Crystal, Symmetry, Theory, Remark, Formation enthalpy [eV/atom]
Ge2Si9C5, R3m, PET-OMAD-S (machine-learned potential), -, 0.56
ZrVCu2Pb4, P4mm, WC, doubtful: it includes the strain energy of another functional's geometry, 0.16
CsGeI2Br, Pmmm, PET-MAD-S 1.6 (machine-learned potential), -, -1.11
Sc2In3YN6, P3m1, HSE, doubtful: it includes the strain energy of another functional's geometry, -0.88